LaPd2As2 [I4/mmm], r2SCAN structure by LAK + Boltzmann transport with a constant relaxation time (remark: the same calculation in r2SCAN missed its lab check on Hall coefficients for a constant mean free path) -> low-field ordinary Hall constant at 295 K for a field applied along the a direction (positive if hole-like) 1.64 ×10⁻¹⁰ m³/C, ordinary part of the weak-field Hall coefficient at 295 K for H//c (RH < 0 if electron-like) 0.794 ×10⁻¹⁰ m³/C, ordinary ⟨RH⟩ (295 K, B → 0, orientation average) 1.36 ×10⁻¹⁰ m³/C